triclinic Y2Ni2O5 in P-1 by r2SCAN+U -> theoretical E_gap 1.79 eV